Computed values

At the r2SCAN level, the 14 non-hydroxyl O atoms (those within 4 Å of the defect) at interstitial H (charge +1; as a hydroxyl; nearest metals Ga at 2.3 Å, Zn at 2.6 Å, Zn at 2.6 Å, Ga at 3.1 Å and Zn at 3.1 Å) in amorphous Ga-Zn oxide (Ga:Zn = 2:1) (remark: not checked against measurements; a learned potential made the glass; without the cell's charged background, about 0.2 eV higher per unit of positive charge) shows a mean initial-state O 1s binding-energy shift (relative to the same atoms without the defect) of 0.06 eV. At the r2SCAN level, the 16 O atoms (those within 4 Å of the defect) at an O vacancy with one H 2.1 Å away (charge -1; as H on metal; the missing O was bonded to 3 Ga; the metals nearest to the vacant site are Ga at 1.7 Å, In at 1.7 Å, Ga at 2.7 Å, Ga at 3.3 Å and Ga at 3.4 Å) in amorphous indium-gallium oxide (1:1 In:Ga) (remark: not checked against measurements; a learned potential made the glass; metals trap two of the electrons, and in HSE06 such forms are almost never as stable as charge +1; includes a lasting rearrangement of the glass; without the cell's charged background, about 0.2 eV higher per unit of positive charge) shows a mean initial-state O 1s binding-energy shift (relative to the same atoms without the defect) of -0.07 eV. At the r2SCAN level, the 10 O atoms (those within 4 Å of the defect) at interstitial H (charge -1; as H on metal; nearest metals Zn at 1.6 Å, Zn at 2.0 Å, Zn at 2.7 Å, Zn at 2.9 Å and Zn at 3.0 Å) in amorphous Ga-Zn oxide (Ga:Zn = 1:2) (remark: not checked against measurements; a learned potential made the glass; usually not the lowest form at this charge; includes a lasting rearrangement of the glass; without the cell's charged background, about 0.2 eV higher per unit of positive charge) shows a mean initial-state O 1s binding-energy shift (relative to the same atoms without the defect) of 0.15 eV. According to r2SCAN, the 14 non-hydroxyl O atoms (those within 4 Å of the defect) at interstitial H (charge +1; as a hydroxyl; nearest metals Ga at 2.3 Å, Ga at 2.4 Å, Ga at 2.7 Å, Ga at 2.9 Å and Ga at 3.0 Å) in amorphous gallium-zinc oxide (5:1 Ga:Zn) (remark: not checked against measurements; a learned potential made the glass; without the cell's charged background, about 0.2 eV higher per unit of positive charge) has a mean initial-state O 1s binding-energy shift (relative to the same atoms without the defect) of 0.08 eV. According to r2SCAN, the 11 non-hydroxyl O atoms (those within 4 Å of the defect) at interstitial H (charge -1; as a hydroxyl; nearest metals Zn at 2.4 Å, Ga at 2.4 Å, In at 2.6 Å, In at 2.8 Å and Zn at 3.0 Å) in amorphous In-Ga-Zn oxide (In:Ga:Zn = 2:1:3) (remark: not checked against measurements; a learned potential made the glass; metals trap two of the electrons, and in HSE06 such forms are almost never as stable as charge +1; without the cell's charged background, about 0.2 eV higher per unit of positive charge) has a mean initial-state O 1s binding-energy shift (relative to the same atoms without the defect) of -0.06 eV. According to r2SCAN, the 12 non-hydroxyl O atoms (those within 4 Å of the defect) at interstitial H (charge -1; as a hydroxyl; nearest metals Ga at 2.6 Å, Ga at 2.7 Å, Ga at 2.8 Å, Ga at 2.9 Å and Ga at 3.0 Å) in amorphous indium-gallium oxide (1:5 In:Ga) (remark: not checked against measurements; a learned potential made the glass; metals trap two of the electrons, and in HSE06 such forms are almost never as stable as charge +1; includes a lasting rearrangement of the glass; without the cell's charged background, about 0.2 eV higher per unit of positive charge) has a mean initial-state O 1s binding-energy shift (relative to the same atoms without the defect) of 0.00 eV. At the r2SCAN level, the 10 O atoms (those within 4 Å of the defect) at an O vacancy holding one H (charge -1; as H on metal; the missing O was bonded to 4 In; nearest metals In at 2.1 Å, In at 2.1 Å, In at 2.5 Å, In at 2.6 Å and In at 2.8 Å) in In-Ga-Zn oxide (amorphous, 3:1:1 metal atomic ratio) (remark: not checked against measurements; a learned potential made the glass; it may ionize in a larger cell; metals trap two of the electrons, and in HSE06 such forms are almost never as stable as charge +1; without the cell's charged background, about 0.2 eV higher per unit of positive charge) shows a mean initial-state O 1s binding-energy shift (relative to the same atoms without the defect) of -0.04 eV. According to r2SCAN, the 12 non-hydroxyl O atoms (those within 4 Å of the defect) at interstitial H (charge -1; as a hydroxyl; nearest metals Zn at 2.4 Å, Ga at 2.4 Å, Ga at 2.4 Å, Ga at 2.5 Å and Ga at 2.7 Å) in In-Ga-Zn oxide (amorphous, 1:4:1 metal atomic ratio) (remark: not checked against measurements; a learned potential made the glass; metals trap two of the electrons, and in HSE06 such forms are almost never as stable as charge +1; includes a lasting rearrangement of the glass; without the cell's charged background, about 0.2 eV higher per unit of positive charge) has a mean initial-state O 1s binding-energy shift (relative to the same atoms without the defect) of -0.20 eV. According to r2SCAN, the 13 O atoms (those within 4 Å of the defect) at an O vacancy holding one H (charge -1; as H on metal; the missing O was bonded to 2 In and 2 Zn; nearest metals Zn at 1.9 Å, In at 2.1 Å, Zn at 2.4 Å, In at 2.5 Å and Zn at 2.9 Å) in amorphous indium-zinc oxide (1:2 In:Zn) (remark: not checked against measurements; a learned potential made the glass; it may ionize in a larger cell; metals trap two of the electrons, and in HSE06 such forms are almost never as stable as charge +1; includes a lasting rearrangement of the glass; without the cell's charged background, about 0.2 eV higher per unit of positive charge) has a mean initial-state O 1s binding-energy shift (relative to the same atoms without the defect) of 0.00 eV. According to r2SCAN, the 12 O atoms (those within 4 Å of the defect) at an O vacancy (charge 0; the missing O was bonded to 2 In and 1 Ga; nearest metals In at 1.6 Å, Ga at 1.6 Å, In at 2.3 Å, In at 3.2 Å and Ga at 3.5 Å) in amorphous In-Ga oxide (In:Ga = 3:1) (remark: not checked against measurements; a learned potential made the glass) has a mean initial-state O 1s binding-energy shift (relative to the same atoms without the defect) of 0.04 eV. At the r2SCAN level, the 11 non-hydroxyl O atoms (those within 4 Å of the defect) at interstitial H (charge -1; as a hydroxyl; nearest metals Zn at 2.4 Å, Zn at 2.5 Å, In at 2.7 Å, In at 2.9 Å and In at 3.0 Å) in amorphous In-Ga-Zn oxide (In:Ga:Zn = 2:1:2) (remark: not checked against measurements; a learned potential made the glass; it may ionize in a larger cell; metals trap two of the electrons, and in HSE06 such forms are almost never as stable as charge +1; includes a lasting rearrangement of the glass; without the cell's charged background, about 0.2 eV higher per unit of positive charge) shows a mean initial-state O 1s binding-energy shift (relative to the same atoms without the defect) of -0.08 eV. At the r2SCAN level, the 11 O atoms (those within 4 Å of the defect) at an O vacancy (charge 0; the missing O was bonded to 3 In and 1 Zn; nearest metals In at 1.6 Å, In at 2.1 Å, In at 2.4 Å, Zn at 2.7 Å and In at 3.7 Å) in amorphous indium-zinc oxide (2:1 In:Zn) (remark: not checked against measurements; a learned potential made the glass; it may ionize in a larger cell) shows a mean initial-state O 1s binding-energy shift (relative to the same atoms without the defect) of 0.05 eV. According to r2SCAN, the 17 O atoms (those within 4 Å of the defect) at an O vacancy with one H 2.8 Å away (charge -1; as H on metal; the missing O was bonded to 1 In, 1 Ga and 2 Zn; the metals nearest to the vacant site are Ga at 1.5 Å, In at 1.8 Å, Zn at 2.7 Å, Zn at 2.9 Å and Zn at 3.0 Å) in In-Ga-Zn oxide (amorphous, 3:1:2 metal atomic ratio) (remark: not checked against measurements; a learned potential made the glass; it may ionize in a larger cell; metals trap two of the electrons, and in HSE06 such forms are almost never as stable as charge +1; without the cell's charged background, about 0.2 eV higher per unit of positive charge) has a mean initial-state O 1s binding-energy shift (relative to the same atoms without the defect) of -0.16 eV. According to r2SCAN, the 9 O atoms (those within 4 Å of the defect) at an O vacancy (charge 0; the missing O was bonded to 1 In and 3 Zn; nearest metals Zn at 1.3 Å, Zn at 1.5 Å, Zn at 2.1 Å, In at 2.6 Å and In at 3.4 Å) in amorphous In-Zn oxide (In:Zn = 1:5) (remark: not checked against measurements; a learned potential made the glass; includes a lasting rearrangement of the glass) has a mean initial-state O 1s binding-energy shift (relative to the same atoms without the defect) of 0.11 eV. According to r2SCAN, the 12 non-hydroxyl O atoms (those within 4 Å of the defect) at interstitial H (charge +1; as a hydroxyl; nearest metals Zn at 2.4 Å, Zn at 2.4 Å, Zn at 2.7 Å, In at 2.8 Å and Ga at 2.9 Å) in amorphous InGaZnO4 of low density (5.24 g/cm³) (remark: not checked against measurements; a learned potential made the glass; includes a lasting rearrangement of the glass; without the cell's charged background, about 0.2 eV higher per unit of positive charge) has a mean initial-state O 1s binding-energy shift (relative to the same atoms without the defect) of 0.06 eV. At the r2SCAN level, the 13 O atoms (those within 4 Å of the defect) at an O vacancy holding one H (charge +1; as H on metal; the missing O was bonded to 2 In, 1 Ga and 1 Zn; nearest metals Zn at 2.0 Å, In at 2.2 Å, In at 2.3 Å, Ga at 2.5 Å and In at 3.3 Å) in amorphous In-Ga-Zn oxide (In:Ga:Zn = 1:2:1) (remark: not checked against measurements; a learned potential made the glass; without the cell's charged background, about 0.2 eV higher per unit of positive charge) shows a mean initial-state O 1s binding-energy shift (relative to the same atoms without the defect) of 0.15 eV. At the r2SCAN level, the 12 non-hydroxyl O atoms (those within 4 Å of the defect) at interstitial H (charge +1; as a hydroxyl; nearest metals Ga at 2.3 Å, Ga at 2.5 Å, Ga at 2.6 Å, In at 2.8 Å and In at 2.9 Å) in amorphous indium-gallium oxide (1:2 In:Ga) (remark: not checked against measurements; a learned potential made the glass; without the cell's charged background, about 0.2 eV higher per unit of positive charge) shows a mean initial-state O 1s binding-energy shift (relative to the same atoms without the defect) of 0.12 eV. According to r2SCAN, the 12 non-hydroxyl O atoms (those within 4 Å of the defect) at interstitial H (charge +1; as a hydroxyl; nearest metals Ga at 2.5 Å, In at 2.6 Å, In at 2.6 Å, In at 2.9 Å and In at 3.1 Å) in In-Ga-Zn oxide (amorphous, 5:1:3 metal atomic ratio) (remark: not checked against measurements; a learned potential made the glass; without the cell's charged background, about 0.2 eV higher per unit of positive charge) has a mean initial-state O 1s binding-energy shift (relative to the same atoms without the defect) of 0.15 eV. At the r2SCAN level, the 12 O atoms (those within 4 Å of the defect) at an O vacancy (charge +2; the missing O was bonded to 2 Ga and 1 Zn; nearest metals Ga at 2.1 Å, Zn at 2.6 Å, Zn at 3.0 Å, Ga at 3.3 Å and Zn at 3.4 Å) in amorphous gallium-zinc oxide (1:5 Ga:Zn) (remark: not checked against measurements; a learned potential made the glass; without the cell's charged background, about 0.2 eV higher per unit of positive charge) shows a mean initial-state O 1s binding-energy shift (relative to the same atoms without the defect) of 0.32 eV. At the r2SCAN level, the 9 non-hydroxyl O atoms (those within 4 Å of the defect) at interstitial H (charge +1; as a hydroxyl; nearest metals Zn at 2.4 Å, Zn at 2.5 Å, In at 2.6 Å, In at 2.9 Å and Zn at 2.9 Å) in amorphous indium-zinc oxide (1:3 In:Zn) (remark: not checked against measurements; a learned potential made the glass; includes a lasting rearrangement of the glass; without the cell's charged background, about 0.2 eV higher per unit of positive charge) shows a mean initial-state O 1s binding-energy shift (relative to the same atoms without the defect) of 0.01 eV. According to r2SCAN, the 17 O atoms (those within 4 Å of the defect) at an O vacancy with one H 2.2 Å away (charge -1; as H on metal; the missing O was bonded to 1 Ga and 3 Zn; the metals nearest to the vacant site are Zn at 1.5 Å, Zn at 1.9 Å, Zn at 2.1 Å, Ga at 2.3 Å and Ga at 3.4 Å) in amorphous gallium-zinc oxide (1:1 Ga:Zn) (remark: not checked against measurements; a learned potential made the glass; the structure isn't a minimum in HSE06; metals trap two of the electrons; without the cell's charged background, about 0.2 eV higher per unit of positive charge) has a mean initial-state O 1s binding-energy shift (relative to the same atoms without the defect) of -0.07 eV. At the r2SCAN level, the 13 non-hydroxyl O atoms (those within 4 Å of the defect) at interstitial H (charge +1; as a hydroxyl; nearest metals Zn at 2.4 Å, Zn at 2.4 Å, Zn at 2.5 Å, In at 2.8 Å and Ga at 2.8 Å) in In-Ga-Zn oxide (amorphous, 1:3:6 metal atomic ratio) (remark: not checked against measurements; a learned potential made the glass; includes a lasting rearrangement of the glass; without the cell's charged background, about 0.2 eV higher per unit of positive charge) shows a mean initial-state O 1s binding-energy shift (relative to the same atoms without the defect) of 0.11 eV. According to r2SCAN, the 10 non-hydroxyl O atoms (those within 4 Å of the defect) at interstitial H (charge -1; as a hydroxyl; nearest metals Zn at 2.3 Å, Zn at 2.4 Å, Ga at 2.5 Å, Ga at 2.6 Å and Zn at 2.7 Å) in In-Ga-Zn oxide (amorphous, 2:3:1 metal atomic ratio) (remark: not checked against measurements; a learned potential made the glass; metals trap two of the electrons, and in HSE06 such forms are almost never as stable as charge +1; without the cell's charged background, about 0.2 eV higher per unit of positive charge) has a mean initial-state O 1s binding-energy shift (relative to the same atoms without the defect) of -0.07 eV. According to r2SCAN, the 15 O atoms (those within 4 Å of the defect) at an O vacancy holding one H (charge -1; as H on metal; the missing O was bonded to 1 In and 2 Zn; nearest metals Zn at 1.6 Å, Zn at 1.8 Å, In at 1.8 Å, In at 2.8 Å and Zn at 2.8 Å) in amorphous In-Ga-Zn oxide (In:Ga:Zn = 1:1:4) (remark: not checked against measurements; a learned potential made the glass; metals trap two of the electrons, and in HSE06 such forms are almost never as stable as charge +1; without the cell's charged background, about 0.2 eV higher per unit of positive charge) has a mean initial-state O 1s binding-energy shift (relative to the same atoms without the defect) of -0.12 eV. At the r2SCAN level, the 12 O atoms (those within 4 Å of the defect) at an O vacancy (charge 0; the missing O was bonded to 2 In and 1 Ga; nearest metals Ga at 1.7 Å, In at 1.9 Å, In at 2.4 Å, In at 3.0 Å and Ga at 3.1 Å) in amorphous indium-gallium oxide (2:1 In:Ga) (remark: not checked against measurements; a learned potential made the glass) shows a mean initial-state O 1s binding-energy shift (relative to the same atoms without the defect) of 0.04 eV. According to PBEsol on HSE06 geometries, the model's 3 O atoms bonded to two Al and one Ga in the amorphous Al2O3 in a stack of amorphous Al2O3/amorphous InGaZnO4 heterostructure (remark: atoms' shifts narrowly missed their lab check; one small model of the interface) has a mean initial-state O 1s binding-energy shift (relative to the mean line inside the amorphous Al2O3) of 0.01 eV, a lowest initial-state O 1s binding-energy shift (relative to the mean line inside the amorphous Al2O3) of -0.46 eV and a highest initial-state O 1s binding-energy shift (relative to the mean line inside the amorphous Al2O3) of 0.74 eV.